Computed values

amorphous oxide with a metal composition of In:Ga:Zn = 1:3:6, O atom (of a hydroxyl; neighbours Zn at 2.01 Å (which has 4 O), Zn at 2.01 Å (4 O), Ga at 2.03 Å (5 O); H at 0.997 Å; 1.0 Å from the defect) at interstitial H (charge +1; as a hydroxyl; nearest metals Zn at 2.3 Å, Zn at 2.4 Å, Ga at 2.5 Å, Zn at 2.6 Å and Ga at 2.7 Å)
functional: DFT-r2SCAN
remark: such values missed their lab check; a learned potential made the glass
quadrupole coupling C_Q of ¹⁷O: -4.13 MHz
field-gradient asymmetry η: 0.48